[r²SCAN-D4//ωB97X-D3(BJ)] gas-phase dissociative electron attachment e⁻ + Ni(MeCp)(OH) → Ni(MeCp)⁻ + OH (remark: not checked against measurements; a ground state's spin is unsure): thermochemical threshold E_th(0 K) = 3.51 eV
[r²SCAN+rVV10] layered hexagonal (held flat) Al0.67Sc0.33N with Y on 2.08% of the cation sites, stress-free, one quasi-random Al31Sc16YN48 cell: V per cation = 22.09 Å3, c/a axial ratio = 1.247